Calculated properties

crystal, symmetry, theory, result
KOsOF4, C2/m, r2SCAN meta-GGA, m_e* (3° from [100]) 14 m0; m_e* at 3° from the ab-plane normal 27 m0; electron effective mass along [010] 48 m0
K2SrCdBi2, Pmc2_1, r²SCAN+rVV10, electron effective mass along c 0.043 m0; electron effective mass along [100] 0.044 m0; electron effective mass along [010] 0.097 m0
Tl4GeSe4, C2/c, r²SCAN+rVV10, electron effective mass along [010] 0.31 m0; m_e* at 18° from the ab-plane normal 0.34 m0; m_e* (18° from [100]) 0.97 m0
C15H6CuN7S, Pmn2_1, r²SCAN+rVV10, electron effective mass along [010] 3.0 m0; electron effective mass along c 3.1 m0; electron effective mass along [100] 7.7 m0
LaGeSbO6, P312, r2SCAN meta-GGA, in-plane (ab) electron effective mass 0.48 m0; electron effective mass along c 0.60 m0
RbBiMgTe3, P2_1/m, r²SCAN+rVV10, electron effective mass along [010] 0.12 m0; m_e* (5° from [100]) 0.57 m0; m_e* at 5° from the ab-plane normal 2.6 m0
RaSeO3, P2_1/m, r2SCAN meta-GGA, m_e* at 2° from the (100) plane normal 1.3 m0; electron effective mass along [010] 1.6 m0; m_e* at 2° from c 2.9 m0
Na2Mg5(PO4)4, P-1, r2SCAN meta-GGA, m_e* at 29° from the (100) plane normal 0.47 m0; electron effective mass along a direction 12° from [101] 0.48 m0; effective electron mass at 16° to the b* axis 0.50 m0
Ca3AsN, Pnma, r2SCAN meta-GGA, electron effective mass along [010] 0.31 m0; electron effective mass along [100] 0.56 m0; electron effective mass along c 0.59 m0
TlAsTeO6, P312, r2SCAN meta-GGA, in-plane (ab) electron effective mass 0.41 m0; electron effective mass along c 0.40 m0
HgCdBr4, P-4m2, r²SCAN+rVV10, in-plane (ab) electron effective mass 0.31 m0; electron effective mass along c 0.37 m0
Ba2TaO5, Pnma, r2SCAN meta-GGA, electron effective mass along [010] 2.7 m0; electron effective mass along c 7.0 m0; electron effective mass along [100] 12 m0
NaPbLaBr6, P-31c, r²SCAN+rVV10, in-plane (ab) electron effective mass 7.1 m0; electron effective mass along c 4.6 m0
Cs4Na2BiAs, P-6m2, r²SCAN+rVV10, in-plane (ab) electron effective mass 0.15 m0; electron effective mass along c 0.23 m0
SrNiOsO6, P312, r²SCAN+U, in-plane (ab) electron effective mass 0.69 m0; electron effective mass along c 1.2 m0
Pb4PoS3, Amm2, r²SCAN+rVV10, electron effective mass along [010] 0.15 m0; electron effective mass along c 0.24 m0; electron effective mass along [100] 0.31 m0